First-principles data

crystal & functional & reaction barrier measured from the adsorbed reactant [eV] \\
\hline
Hf(NH3)F4* → Hf(NH3)F3* + F* on Hf/N-terminated HfN(100) & RPBE//rev-vdW-DF2 & 1.25 \\